{"compound": "an N vacancy near the interface of SiO2 on the polar faces of GaN", "system": "5.9 Å into the GaN from interface 2, the N face, (000-1), of GaN against SiO2, at a site bonded to 4 Ga", "method": "TASK", "remark": "one site in one model; the same calculation in HSE06 missed its lab check", "+1/0 CTL relative to the GaN VBM [eV]": 2.58, "0/-1 CTL relative to the GaN VBM [eV]": 2.63}